compound & space group & case & theory & remark & result & observed \\
\hline
zinc sulfide & P6_422 & - & r2SCAN+D3(BJ) & - & computed bandgap 2.27 eV & ZnS (sphalerite, F-43m): band gap = 3.7 eV (0 K) \\
ZnAl2Se4 & Fd-3m & - & WC & - & computed bandgap 1.49 eV & ZnAl2Se4 (I-4): band gap = 3.5 eV (single crystal, 298 K) \\
indium vanadium telluride InVTe4 & P-6m2 & spin polarisation off & r2SCAN+rVV10 & doubtful: it includes the strain energy of another functional's geometry & ΔE with respect to the FM-initialized state 357.6 meV per V atom & - \\
Ga3Sb2N & Cc & - & DFT (PBEsol) & - & computed bandgap 0.00 eV & - \\